At the PBEsol level, Ge3Si3N8 in P-6 (remark: doubtful) shows an orientationally averaged effective hole mass (harmonic average) of 1.686 m_e.
According to GFN1-xTB (tight binding), trigonal ordered Ge$_{0.75}$Si$_{0.25}$ in P3m1, trigonal has a volume per atom of 23.7 Å³ per atom.
According to rev-vdW-DF2, monoclinic AlB$_{4}$N$_{3}$Sb$_{2}$ in Cm, monoclinic has an electronic density of states near the Fermi level (within about 0.2 eV) of 0.105 states/eV per atom.
In experiments on WP (MnP-type, Pnma), the density is 12.3 g/cm³. At the PBE level, hexagonal tungsten phosphide in P-6m2, hexagonal shows a theoretical density of 12.17 g/cm³, an average distance from each atom to its closest neighbor of 2.468 Å, an a-axis lattice constant of 3.246 Å, a unit cell dimension c of 3.213 Å and a W-site bond length averaged over the 6 nearest neighbours of 2.468 Å.